monoclinic ZrO<sub>2</sub>, Al<sub>Zr</sub>, charge +1, spin 1, about C1 symmetry, nucleus: Zr with 7 O at 2.03 to 2.28 Å, 2.28 Å from the atom with the most spin
functional: HSE06
remark: a lower, rearranged state exists; the isotropic part is numerically unsure by about 3 MHz; the isotropic part lacks core polarization
isotropic hyperfine parameter a for zirconium-91: 9.40 MHz

ordered Hf<sub>0.5</sub>Zr<sub>0.5</sub>O<sub>2</sub> (space group Pc, no. 7), N<sub>O</sub>–V<sub>O</sub>, polar orthorhombic phase, Hf and Zr in alternate (001) planes, charge 0, spin 1/2, on the O site with 1 Hf and 2 Zr at a mean 2.11 Å and the O site with 2 Hf and 2 Zr at a mean 2.19 Å, about C1 symmetry, nucleus: Zr with 5 O at 2.04 to 2.26 Å and 1 N at 2.07 Å, 3.93 Å from the atom with the most spin
functional: PBEsol on HSE06 geometries
remark: the isotropic part is numerically unsure by about 3 MHz; the isotropic part lacks core polarization
isotropic hyperfine parameter a for zirconium-91: -18.8 MHz